Computed values

Task: estimate the r2SCAN result for the (110) face of Tc2FeAl3 (Pmmm).
Answer: WF 4.5 eV

Task: estimate the r2SCAN result for the (331) face of Heusler Co2ZnGe.
Answer: WF 4.5 eV

Q: What does r2SCAN give for the (0001) face of Mn3Ir (P6_3/mmc)?
A: The WF is 4.6 eV.

Q: What does r2SCAN give for the (010) face of V7W2Mo2 (C2/m)?
A: The WF is 4.7 eV.

Task: estimate the r2SCAN result for the (061) face of Sc2Ni2Sn (Cmmm) (non-spin-polarized).
Answer: WF 4.0 eV

Task: estimate the r2SCAN+rVV10 result for the (010) face of HgBiAs (C2/m).
Answer: WF 4.1 eV

Task: estimate the r2SCAN result for the (10-10) face of Ti6GeN (R-3m).
Answer: WF 3.0 eV

Q: What does r2SCAN give for the (100) face of MnFeB (C2/m)?
A: The WF is 3.9 eV.

Task: estimate the r2SCAN result for the (10-10) face of Zr5CdPb3 (P6_3/mcm).
Answer: WF 4.1 eV

Task: estimate the r2SCAN result for the (110) face of Sc3HgN (Pm-3m).
Answer: WF 2.6 eV

Task: estimate the r2SCAN result for the (110) surface of VW3 (Fm-3m).
Answer: WF 4.8 eV

Q: What does r2SCAN give for the (11-20) face of V2Mn4Al3 (P-3m1)?
A: The WF is 4.5 eV.

Task: estimate the r2SCAN result for the (011) face of MnOs (Pmma).
Answer: WF 4.6 eV

Task: estimate the r2SCAN result for the (111) surface of L12 Fe3Ga (Pm-3m).
Answer: WF 4.7 eV

Q: What does r2SCAN give for the (100) face of LaPd2ZnAl (P4/nmm)?
A: The WF is 3.8 eV.

Task: estimate the r2SCAN result for the (10-11) face of TaAu2 (P6/mmm).
Answer: WF 4.8 eV

Q: What does r2SCAN give for the (0001) face of Mn3Fe2Si3 (P6_3/mcm)?
A: The WF is 4.0 eV.

Q: What does r2SCAN give for the (10-1) face of Tb3CoNi (C2/m)?
A: The WF is 2.6 eV.

Task: estimate the r2SCAN result for the (001) face of Fe2Ir (Cmcm).
Answer: WF 5.0 eV

Task: estimate the r2SCAN result for the (101) surface of Ti3Nb2Mo (P21/m).
Answer: WF 3.4 eV

Task: estimate the r2SCAN result for the (11-20) face of Zr2Fe3Si (P6_3/mmc).
Answer: WF 4.0 eV

Task: estimate the r2SCAN result for the (110) surface of Y12Ni6Pb (Im-3).
Answer: WF 3.5 eV

Task: estimate the r2SCAN result for the (112) surface of TiPdSi (Pnma).
Answer: WF 4.5 eV

Q: What does r2SCAN give for the (02-21) surface of MgNi3H6 (R-3m) (no spin)?
A: The WF is 4.5 eV.